rhombohedral LaAlO3 (R-3c), Mg-on-Al substitution, lowest formation energy configuration for each q / HSEsol (remark: rough, as the host's stress is far from linear; not checked against measurements) / pressure coefficient of the transition level's height above the valence band (0/-1): -2 meV/GPa / pressure coefficient of the transition level's depth below the conduction band (0/-1): -9 meV/GPa
α-quartz SiO2 (P3221), Ag on Si's site, in its lowest form at each charge / HSEsol (remark: depends on the cell's size; not checked against measurements) / pressure coefficient of the transition level's height above the valence band (-1/-2): -69 meV/GPa / pressure coefficient of the transition level's depth below the conduction band (-1/-2): 173 meV/GPa